Computed values

Calculations on the reaction chd* → cyclo[CH2CHCHCHCHCH]* + H* on Rh(111) precovered with 1.9 (Cp) per nm² (1.57 nm² cell, chd: 1,3-cyclohexadiene) with optB88-vdW//rev-vdW-DF2 (remark: the same calculation in rev-vdW-DF2 missed its lab check on clean surfaces' barriers; the clean surface's cell may differ in width; the clean surface's value is doubtful) yield a change in apparent activation energy relative to the clean surface, both measured from the gas phase of 0.32 eV.
Calculations on the reaction (CH3)2NNH2* → N(CH3)2* + NH2* on Ru(0001) precovered with 1.3 cod per nm² (1.59 nm² cell, cod: 1,5-cyclooctadiene) with RPBE//rev-vdW-DF2 (remark: the clean surface's cell may differ in width) yield a change in apparent activation energy relative to the clean surface, both measured from the gas phase of 0.38 eV.